Computed values

At the r2SCAN meta-GGA level, Fe4Ni5 (I4/m) shows a V/N of 11 Å^3/atom. At the HSE06 hybrid DFT level, Fe₆Al₂O (Fm3̄m) (spins 120° order) shows a theoretical E_gap of 0.0 eV. According to SOGGA, In₄AlAs₂Sb₃ (Imm2) has a Debye temperature derived from elastic moduli of 220.1 K. According to GGA-PBEsol, MoCo₅ (Cmmm) has a V/N of 11 Å^3/atom.